Simulation summary

on Ru(0001), the step Ru(CH₃C(CH)CHC(CH₂)CH₃)(a) → Ru(a) + CH₃C(CH)CHC(CH₂)CH₃(a); harmonic transition-state theory on rev-vdW-DF2 (remark: this method missed its lab check on barriers); log10 of the forward rate constant in s⁻¹ (200 °C) 7.2; log10 of the forward rate constant in s⁻¹ (300 °C) 8.1; log10 of the forward rate constant in s⁻¹ (400 °C) 8.7; log10 of the backward rate constant in s⁻¹ (300 °C, per site at unit coverages) 4.7
reaction MoH2(EtCp)* → MoH2* + (EtCp)* on Mo(110); harmonic transition-state theory on rev-vdW-DF2 (remark: this method missed its lab check on barriers; a much lower path may exist; DFT didn't follow the whole path); log10 of the forward rate constant in s⁻¹ (200 °C) -1.6; log10 of the forward rate constant in s⁻¹ (300 °C) 0.9; log10 of the forward rate constant in s⁻¹ (400 °C) 2.7; log10 of the backward rate constant in s⁻¹ (300 °C, per site at unit coverages) 1.1